Computed values

[HSE06] hexagonal lanthanum oxide in P-3m1, Sn at the La position (Sn_La), charge -2, spin 1/2, about C1 symmetry, nucleus: La with 7 O at 2.34 to 3.05 Å, 3.67 Å from the atom with the most spin (remark: this charge is never the stable one; the isotropic part lacks core polarization): principal ¹³⁹La hyperfine value (smallest in size) = 18.1 MHz, principal ¹³⁹La hyperfine value (middle in size) = 19.8 MHz, principal ¹³⁹La hyperfine value (largest in size) = 32.9 MHz
[HSE06] zircon-type ZrSiO4, La–vacancy defect pair (La_Zr–V_O), charge -2, spin 1/2, about Cs symmetry, nucleus: La with 7 O at 2.33 to 2.60 Å, part of the defect, 3.49 Å from the atom with the most spin (remark: hardly checked against measurements for such a metal; the isotropic part lacks core polarization): principal ¹³⁹La hyperfine value (smallest in size) = -23.2 MHz, principal ¹³⁹La hyperfine value (middle in size) = -29.8 MHz, principal ¹³⁹La hyperfine value (largest in size) = -42.9 MHz
[HSE06] monoclinic ZrO2 in P21/c, Cl on O's site next to La on Zr's site, charge +1, spin 1/2, on the O site with 3 Zr at a mean 2.09 Å, about C1 symmetry, nucleus: La with 6 O at 2.25 to 2.46 Å and 1 Cl at 2.84 Å, part of the defect, 3.75 Å from the atom with the most spin (remark: this charge is never the stable one; the isotropic part lacks core polarization): principal ¹³⁹La hyperfine value (smallest in size) = -0.35 MHz, principal ¹³⁹La hyperfine value (middle in size) = -0.88 MHz, principal ¹³⁹La hyperfine value (largest in size) = -1.52 MHz